DFT results

CCHCHC(ads) → 2 CHC(ads) on RuAl(110) with Al/Ru termination / rev-vdW-DF2 / C···C distance in the TS, breaking bond 2.16 Å / TS imaginary mode frequency with a frozen slab (absolute value) 391 cm⁻¹ / net charge on the adsorbate at the saddle point (Bader partitioning) -1.70 e / ZPE correction to the forward barrier -0.10 eV
CCHCC* dissociation into CCHC* and C* on Si-terminated HfSi(210), cell axes b < c < a / rev-vdW-DF2 / C···C distance in the TS, breaking bond 2.26 Å / TS imaginary mode frequency with a frozen slab (absolute value) 171 cm⁻¹ / net charge on the adsorbate at the saddle point (Bader partitioning) -3.90 e / ZPE correction to the forward barrier -0.06 eV
surface reaction cyclo[C(CH)CCCCH(O)](a) → CHC(C)CH(O)CC(a) on the Ir(100) facet / rev-vdW-DF2 / C···C distance in the TS, breaking bond 2.23 Å / TS imaginary mode frequency with a frozen slab (absolute value) 403 cm⁻¹ / net charge on the adsorbate at the saddle point (Bader partitioning) -1.38 e / ZPE correction to the forward barrier -0.07 eV
surface reaction C2H5_ads → CH3_ads + CH2_ads on NiAl(100), Al termination / rev-vdW-DF2 / C···C distance in the TS, breaking bond 2.16 Å / TS imaginary mode frequency with a frozen slab (absolute value) 519 cm⁻¹ / net charge on the adsorbate at the saddle point (Bader partitioning) -1.25 e / ZPE correction to the forward barrier -0.12 eV
CCHCHCHCC* dissociation into CCHCHCHC* and C* on Si-terminated TiSi(210), cell axes b < c < a / rev-vdW-DF2 / C···C distance in the TS, breaking bond 2.15 Å / TS imaginary mode frequency with a frozen slab (absolute value) 211 cm⁻¹ / net charge on the adsorbate at the saddle point (Bader partitioning) -3.80 e / ZPE correction to the forward barrier -0.07 eV
ring-opening step cyclo[CCCHCHCH]* → CHCHCHCC* on the Al-terminated Ni2Al3(10-11) surface / rev-vdW-DF2 / C···C distance in the TS, breaking bond 2.36 Å / TS imaginary mode frequency with a frozen slab (absolute value) 347 cm⁻¹ / net charge on the adsorbate at the saddle point (Bader partitioning) -2.76 e / ZPE correction to the forward barrier -0.11 eV